Simulation summary

Compound	System	Functional	Remark	Mean bond length of Cl bound to 1 cation (at the face with the higher vacuum level) [Å]	Mean Bader charge of Cl bound to 1 cation (at the face with the higher vacuum level) [e]	Average metal–oxygen bond distance for O bonded to 3 cations on the side with the higher vacuum level [Å]	Average partial charge (Bader) of O with cation coordination number 3 at the higher-vacuum-level termination [e]	Mean bond distance of OH attached to 1 cation on the side with the higher vacuum level [Å]	Mean QTAIM charge of OH bonded to 1 cation at the surface with the higher vacuum energy level [e]
a free-standing (112) film of 8 cation layers cut from tetragonal (P42/nmc) Hf0.5Zr0.5O2	indexed on a 3.6 × 3.6 × 5.2 Å cell, Hf and Zr in alternate planes, with 1 HCl taken up on each face per 37 Å² cell	r2SCAN+rVV10	not checked against measurements; it may have no barrier to the lower form; sensitive to the arrangement of H; only metastable	2.40	-0.65	2.09	-1.30	1.92	-0.61